Simulation summary

Q: What does AM05 give for Mg4NbS3O2 [Cm]?
A: The density of states within about 0.4 eV of the Fermi level is 0.428 states/eV per atom.

Task: estimate the r2SCAN50+SOC result for Hf2PtS6 [P-3m1].
Answer: computed smallest direct gap 4.643 eV

Task: estimate the BLYP result for TiRh<sub>2</sub> [#65] (biaxial ε<sub>∥</sub> = -0.5%, (001) plane).
Answer: volume 15.2 Å³ per atom

Q: What does DFT (PBEsol) give for AlBiO<sub>3</sub> [#12]?
A: The computed smallest direct gap is 2.827 eV.

Q: What does DFT (PBEsol) give for MgCd<sub>2</sub>Zn<sub>3</sub>O<sub>6</sub> [#156] (remark: without LO-TO splitting)?
A: The highest zone-center phonon frequency is 582 cm⁻¹.

Task: estimate the r2SCAN+rVV10 result for B2 MnPd [Pm-3m] (+1% biaxial strain in the (110) plane) (remark: not the ground state; doubtful).
Answer: mean Fermi velocity 5.498 10⁵ m/s

Q: What does AM05 give for MgTl2SiTe4 [I-42m] (+1.5% uniaxial strain along [100])?
A: The energy relative to the unstrained cell is 0.486 meV/atom and the uniaxial stress, positive in tension is 0.337 GPa.

Q: What does rVV10 give for NbWSSe<sub>3</sub> [#156] (at p = 2 GPa)?
A: The lowest optical phonon at the zone centre (negative if imaginary) is 25.44 cm⁻¹.

Task: estimate the DFT (PBEsol) result for Au<sub>3</sub>AsSe<sub>4</sub> [#121].
Answer: formation energy 0.10 eV per atom

Q: What does r2SCAN+rVV10 give for SnTiO3 [P21/m] (-1.2% biaxial strain in the (010) plane)?
A: The lowest optical phonon at the zone centre (negative if imaginary) is 48.09 cm⁻¹.

Q: What does DFT (r2SCAN) give for B<sub>3</sub>Sb<sub>2</sub>P [#36]?
A: The formation energy is 0.10 eV per atom.

Task: estimate the DFT (r2SCAN) result for CaPtN [#131] (biaxial ε<sub>∥</sub> = +4.5%, (110) plane) (remark: without LO-TO splitting).
Answer: highest zone-center phonon frequency 865 cm⁻¹